crystal; symmetry; system; theory; remark; result
amorphous InGaZnO4 of low density (5.24 g/cm³); -; "O atom (bonded to 1 Ga and 2 Zn; to 1 In, 1 Ga and 1 Zn without the defect; 3.14 Å from the defect) at interstitial H (charge -1; as a hydroxyl; nearest metals Zn at 2.4 Å, Zn at 2.5 Å, Zn at 2.6 Å, In at 3.1 Å and Ga at 3.3 Å)"; LAK on r2SCAN geometries; "such values missed their lab check; a learned potential made the glass; metals trap two of the electrons, and in HSE06 such forms are almost never as stable as charge +1; includes a lasting rearrangement of the glass"; ¹⁷O quadrupolar coupling constant C_Q 5.06 MHz
complex of one oxygen vacancy and 2 hydrogen atoms near the a-Al2O3/a-InGa3Zn2O8 interface; -; 2.6 Å into the a-InGa3Zn2O8 from interface 1; r2SCAN; "one site in one model; includes a wider rearrangement of the stack; a lower structure may be missing; not checked against measurements"; H binding energy, positive when bound, referenced to 2 separate H_i 5.5 Å into a-InGa3Zn2O8, EF at the CBM of a-InGa3Zn2O8 -0.44 eV
gaseous V(NMe2)3⁺; -; cation of: tris(dimethylamido)vanadium; ωB97M-V//ωB97X-D3(BJ); -; multiplicity of the most stable spin state 2
one Ti atom on free-standing graphene with a six-atom hole (one ring) whose 6 rim atoms each carry one H; -; -; r2SCAN+rVV10; "this method missed its lab check; a site away from the opening is lower"; "E_bind at the most favourable binding site, free-atom reference, positive when bound 1.67 eV; energy relative to bulk Ti at its deepest site 3.20 eV; energy of the most strongly bound site measured from the adatom state on the pristine sheet -0.18 eV"
single Cu impurity atom in densified SiO2 glass; -; total cell charge +1, mean over cells of the lowest-energy site; r2SCAN; "this method missed its lab check; the glass is a bond-switching model"; distance between Cu and the closest atom 1.91 angstrom
α-cristobalite SiO2(101) with 2.4 OSiMe3 and 2.4 OH per nm²; -; etch step (*O)Si(CH3)3 + HBr(g) → (*O)SiBr(CH3)2 + CH4(g) (HBr replacing CH3), 1.63 nm² cell; RPBE//r2SCAN+rVV10; not checked against measurements; "binding energy of the reactant on the surface before reaction (negative if bound) 0.53 eV; net reaction energy including product desorption, relative to the separated reactants -1.06 eV; reaction energy from the separated reactants to the separated products, at the best site found -1.19 eV; E(adsorbed products) − E(separated reactants) -0.80 eV; desorption energy (E_des) of the gas-phase product -0.27 eV"
gas-phase dissociative ionization e⁻ + AuMe(PH3) → AuMe + PH3⁺ + 2 e⁻; -; -; r2SCAN-D4//ωB97X-D3(BJ); not checked against measurements; Eth (thermochemical, 0 K) 11.19 eV
reaction RhCp(CO)2* → RhCp(CO)* + CO* on Rh(111) precovered with 1.9 (Cp) per nm²; -; cell cross-section 1.57 nm^2; RPBE//rev-vdW-DF2; -; "activation barrier relative to the adsorbed reactant 0.07 eV; apparent activation barrier, referenced to the gas-phase reactant -0.86 eV; TS energy shift, covered minus clean surface, gas-referenced 0.52 eV"
hexagonal Ge; P6_3/mmc, hexagonal; Sn_Ge at the (0001) I3 (T2) stacking fault, charge state 0; r2SCAN (VASP); -; "Bader charge on Sn at the site closest to the fault plane 0.3 e; distance from Sn on the site closest to the fault plane to its nearest Ge neighbor 2.586 angstrom; off-site shift Δr(Sn) at the site closest to the fault 0.01 angstrom; tin Bader net charge away from the fault (bulk-like site) 0.3 e; minimum Sn–Ge distance far from the fault plane 2.589 angstrom; off-center displacement of Sn far from the fault 0.01 angstrom"
β-Ga2O3; -; nitrogen at an interstitial site (N_i), charge +2, C1 symmetry, local vibrational mode: the 2nd highest of 2; PBEsol at r2SCAN's lattice; its lab check passed, but had no case like this; harmonic vibrational frequency 957 cm-1
single water molecule incorporated molecularly or as two hydroxyl groups in amorphous indium gallium zinc oxide (In:Ga:Zn = 1:4:1); -; at a site beside a void where it rests at charge 0 as two hydroxyls, with O bonded to Ga at 1.97 Å, In at 2.19 Å, and O bonded to Ga at 1.97 Å, Ga at 2.04 Å, Zn at 2.44 Å, Fermi level at the conduction band minimum, against water vapour; r2SCAN; "a learned potential made the glass; not checked against measurements, and a related check on crystals missed; without dispersion; one site in one model; includes a lasting rearrangement of the glass"; E_form, charge state 0 -0.87 eV
4H-SiC; P63mc; Hg on Si's site, on the hexagonal site of Si, net spin 2 μB at charge 0 and 1 μB at charge -1; r2SCAN; "the carrier changes its orbital on the way; from an extrapolated curve; such barriers missed their lab check, and real ones can be far lower"; "classical e⁻ capture barrier (CCD curve crossing, q_initial = 0) 2.38 eV; hole capture barrier Eb (classical, CCD, initial charge state q = -1) 0.36 eV"
clean Si(111)-(2×2) adatom reconstruction; -; neutral Sn atom on Si's site, periodic surface cell, 1.54 nm²; RPBE//r2SCAN+rVV10; r2SCAN+rVV10 missed its lab check; "segregation energy from the sixth atomic layer to an adatom's place (negative if favourable) -1.29 eV; segregation energy from the sixth atomic layer to the top atomic layer (a site that bears an adatom) (negative if favourable) -0.64 eV; segregation energy from the sixth atomic layer to the top atomic layer (a threefold site) (negative if favourable) -0.77 eV; segregation energy from the 6th to the 2nd atomic layer, negative if favorable -0.44 eV; segregation energy from the sixth atomic layer to the third atomic layer, negative if favourable -0.20 eV"
the reaction NiCl* → Ni* + Cl* on Al/Ni-terminated NiAl(110) precovered with 7.5 AlCl per nm²; -; 0.94 nm² cell; optB88-vdW//rev-vdW-DF2; "this method puts whole depositions too far uphill; the layer rearranges into a higher form than its reference, and a lower one may exist; an adsorbed state may be short-lived"; reaction energy with each species adsorbed separately -0.45 eV
polar orthorhombic (Pca21) ZrO2 with Ba on 3.12% of the cation sites and compensating vacancies on 1.56% of the O sites; -; (111) film at +2% biaxial strain, one quasi-random Zr31BaO63 cell, lowest unconstrained path found for polarization reversal in 32 formula units; r2SCAN+rVV10; not checked against measurements; activation barrier for ferroelectric switching 32.3 meV per formula unit
gas-phase reaction MoCl5 + Si(OH)2(OSiH3)2 → Mo(OSi(OH)(OSiH3)2)Cl4 + HCl; -; "second reactant: a molecular model of a geminal silanol; surface modeled: silica"; ωB97X-D3(BJ); -; "molar reaction entropy ΔrS at T = 298 K and p = 1 bar -56.8 J/(mol K); zero-point energy difference (products minus reactants) -7.7 kJ mol⁻¹"
splitting of chemisorbed Al(CH3)2ClI into adsorbed Al(CH3)2I and a chlorine adatom on Al-terminated Al3Ti(110); -; -; optB88-vdW//rev-vdW-DF2; "the same calculation in rev-vdW-DF2 missed its lab check; a lower path, on which other bonds change too, may exist"; activation barrier relative to the adsorbed reactant 0.75 eV
NiSi2; -; (021) surface, fluorite structure, unreconstructed, terrace ending in a whole Si-Ni-Si layer, vicinal to (111), second lowest-energy edge termination in PBEsol at midway chemical potentials, whose least coordinated atom is Ni with 4 neighbours, with 1 fewer Si atom per period than the crystal and its terraces would have; r2SCAN+rVV10 on rescaled PBEsol geometries; not checked against measurements; work function φ 4.54 eV
the reaction N(CH3)3* → CH3N(CH2)CH3* + H* on W(110); -; -; RPBE//rev-vdW-DF2; not checked against measurements; reaction energy with each species adsorbed separately -0.64 eV
anatase TiO2 co-doped with 2 Sc and 1 W on Ti sites per 8 formula units; -; lowest in energy of the configurations sampled, Cm structure relaxed to zero stress, undistorted anatase axes a ≤ b; r2SCAN+rVV10; "not checked against measurements; from finite fields, so perhaps 2-3% low"; "high-frequency dielectric constant along a 5.49; b-axis optical permittivity 5.35; ε∞ along c 5.09"
substitutional Pt on one Si site 2.5 Å below the Si-terminated (112) surface of tetragonal WSi2; -; -; BEEF-vdW on rescaled rev-vdW-DF2 geometries; "the same calculation in rev-vdW-DF2 missed its lab check on pure metals; metastable, as a structure with a displaced host atom lies over 1 eV lower"; "substitution energy of Pt for Si relative to bulk Pt and bulk Si 1.55 eV; segregation energy relative to the equivalent site 4.4 Å below the surface (negative if this site is favored) -0.45 eV"
amorphous In-Zn oxide (In:Zn = 1:3); -; "O atom (neighbours In at 2.06 Å (which has 6 O), In at 2.07 Å (4 O), In at 2.25 Å (6 O); 2.73 Å from the defect) at an O vacancy (charge +1; the missing O was bonded to 1 In and 3 Zn; nearest metals In at 1.9 Å, Zn at 2.2 Å, Zn at 2.5 Å, Zn at 2.5 Å and In at 3.3 Å)"; LAK on r2SCAN geometries; "a learned potential made the glass; it may ionize in a larger cell; this form is never the stable one in HSE06"; "integrated s spin density within the atom's PAW sphere 0.008 electrons; p spin population ρp inside the atom's PAW sphere 0.049 electrons"
regular In–O bond near the amorphous Al2O3/bixbyite In2O3(001) heterojunction; -; 0.3 Å into the amorphous Al2O3 from interface 1, total charge 0, reaction: In-O + H2 → In-H + H-O; r2SCAN+rVV10; "one path at one site in one model; the bonds that change differ from those named; the products have a lower arrangement; not checked against measurements"; "activation energy of the reverse reaction 0.65 eV; energy of the final state relative to the initial state -0.42 eV"
initially bare anatase TiO2(101), after adsorbing 0.9 HF per nm²; -; 1.16 nm² cell; r2SCAN+rVV10; from a provisional projection; "average ICOHP of the F-Ti bonds for added F coordinated to 1 Ti -5.78 eV; avg. F-Ti bond order from ICOBI, added F on 1 Ti 0.84"
o-HfO2; Pca2_1, orthorhombic; bromine interstitial migration, path: the lowest for long-range travel along one line, charge +1; r2SCAN; "a rival form or path lies close; not checked against measurements"; "migration barrier at a hydrostatic volumetric strain of -1.5% 1.008 eV; migration barrier at a hydrostatic volumetric strain of +1.5% 1.082 eV; hopping barrier for (001) biaxial strain of -2% 0.794 eV; hopping barrier for (001) biaxial strain of +2% 1.277 eV; migration energy at -1% strain under uniaxial stress along [100] 0.981 eV; migration energy at +1% strain under uniaxial stress along [100] 1.103 eV"
gas-phase ion-pair formation e⁻ + SiMe(vinyl) → Si(vinyl)⁺ + CH3⁻ + e⁻; -; -; CCSD(T)//ωB97X-D3(BJ); not checked against measurements; Eth (thermochemical, 0 K) 9.90 eV
bixbyite In2O3; Ia-3, cubic; vacancy on the oxygen sublattice (V_O), charge +1, spin 1/2, about C1 symmetry, nucleus: In with 6 O at 2.12 to 2.23 Å, 6.75 Å from the atom with the most spin; HSE06; "probably depends on the cell's size; the isotropic part lacks core polarization"; "¹¹⁵In isotropic hyperfine constant 155 MHz; anisotropic ¹¹⁵In hyperfine interaction constant b (A∥ = a + 2b) 1.26 MHz"
bare Mo(110); -; "F atom (bonded to C; one of 3 alike) of intact adsorbed hexafluorobutadiene, coverage 0.89 per nm²"; RPBE ΔSCF on r2SCAN+rVV10 geometries; "not checked against measurements; at best metastable, as a reacted form is lower"; F 1s BE shift (adsorbate-free surface's work function added, ref. C-bound F in C4F6 gas, 1.31 Å from its non-H neighbor) -4.13 eV
reaction 11/3 TiSi2(s) + Ti(N(CH3)2)4(g) → 22/3 SiC(s) + 2/3 TiC(s) + 4 TiN(s) + 12 H2(g); -; -; rev-vdW-DF2; this method missed its lab check, putting depositions too far uphill; "electronic reaction energy ΔEr -8.92 eV; reaction free energy ΔG(T = 200 °C, pi = 1 bar for each gas) -16.74 eV; reaction free energy ΔG(T = 300 °C, pi = 1 bar for each gas) -17.83 eV; reaction free energy ΔG(T = 400 °C, pi = 1 bar for each gas) -18.94 eV"
tetragonal (P42/nmc) ZrO2 with La on 6.25% of the cation sites and compensating vacancies on 1.56% of the O sites; -; clamped to the polar phase's (111) plane at -1% biaxial strain, in its own lowest orientation, one quasi-random Zr30La2O63 cell; PBEsol; not checked against measurements; "shortest pseudocubic lattice parameter 5.102 angstrom; intermediate pseudocubic lattice parameter 5.104 angstrom; longest pseudocubic axis 5.207 angstrom"
α-Al2O3; R-3c, rhombohedral; tantalum at an interstitial site (Ta_i), charge state +3; r2SCAN; -; Bader charge of one Al atom 3.7 Å from the defect center 2.36 e
surface dissociation step CHNH2* + * → CNH2* + H* on Si/Ti-terminated Ti5Si3(0001); -; -; rev-vdW-DF2; the program warned about an electronic state; "C-H bond length in the transition state (breaking bond) 1.41 angstrom; ν_imag of the transition state (magnitude, slab frozen) 481 cm-1; q_ads(TS), net Bader charge -1.29 e; zero-point vibrational energy correction to the forward reaction barrier -0.13 eV"